- KNaTeBr6 [P312]: PET-OMat-S (machine-learned potential) lowest ω_opt(Γ) (< 0 if imaginary) 16.15 1/cm
- Pt3NiAl5 [P3m1]: PET-OMat-S (machine-learned potential) lowest ω_opt(Γ) (< 0 if imaginary) 37.19 1/cm
- HfNb2MoC4 [C2/m]: PET-MAD-S 1.6 (machine-learned potential) lowest ω_opt(Γ) (< 0 if imaginary) 75.78 1/cm
- MgCd4S3Se2 [R3m]: DFT-PBEsol lowest ω_opt(Γ) (< 0 if imaginary) 26.12 1/cm
- MgAgCu [P4/nmm]: PET-MAD-S 1.6 (machine-learned potential) lowest ω_opt(Γ) (< 0 if imaginary) 82.64 1/cm
- W3Si4 [I4/mmm]: DFT-PBEsol lowest ω_opt(Γ) (< 0 if imaginary) 128.0 1/cm
- PdNi3 [R-3m]: MEAM (force field) lowest ω_opt(Γ) (< 0 if imaginary) 88.38 1/cm
- Nb2CrRu [P4/mmm]: MACE-MPA-0 (machine-learned potential) lowest ω_opt(Γ) (< 0 if imaginary) 120.3 1/cm
- Zr3ZnO [Cmcm]: DFT-PBEsol lowest ω_opt(Γ) (< 0 if imaginary) 100.6 1/cm
- Pd8Al [I4/mmm]: MACE-MPA-0 (machine-learned potential) lowest ω_opt(Γ) (< 0 if imaginary) 91.85 1/cm
- MgZrZn2 [P4/mmm]: MACE-MPA-0 (machine-learned potential) lowest ω_opt(Γ) (< 0 if imaginary) 123.4 1/cm
- CaNiRuGe2 [I-4m2]: MACE-MPA-0 (machine-learned potential) lowest ω_opt(Γ) (< 0 if imaginary) 107.2 1/cm